Simulation summary

At the DFT-r2SCAN level, the asymmetric Σ3 (557̄)/(1̄1̄3) tilt boundary about [11̄0] in rock-salt-structured MgO shows a nearest-neighbour Mg–Mg distance of 2.68 Å, a shortest Mg–O separation of 1.87 Å and a nearest-neighbour O–O distance of 2.75 Å.